Experimentally, unstrained CdBr2 (R-3m) has a band gap of 4.47 eV. Calculations on CdCl2-type CdBr2 (+1.5% uniaxial deformation along [11-20]) with HSE06@PBE yield a computed band gap of 3.8 eV.
Calculations on zirconium hafnium carbide (Zr2HfC3) [P-3m1, No. 164] with r2SCAN meta-GGA yield a computed band gap of 0.0 eV.
Calculations on beryllium hafnium silicide (BeHfSi) [P63/mmc, No. 194] with DFT (PBEsol) yield a computed band gap of 0.0 eV.
With GW (G0W0 from PBE), we obtain for Tl2NaRhF6 [Fm-3m] a computed band gap of 4.5 eV.
Calculations on SbGa3P4 [I-42m] with PBE+D3(BJ) yield a computed band gap of 0.0 eV.
In the lab, NaF (Fm-3m) at ambient pressure shows a band gap of 11.5 eV (approximate). With GW (G0W0 from PBE), we obtain for villiaumite (NaF) (at 1.5 GPa) a computed band gap of 10.9 eV.
In the lab, NaI (Fm-3m) shows a band gap of 5.9 eV. With DFT (PBE), we obtain for NaCl-type NaI a computed band gap of 3.6 eV.
Calculations on AlBN2 [P-4m2, No. 115] with GW (G0W0 from PBE) yield a computed band gap of 4.5 eV.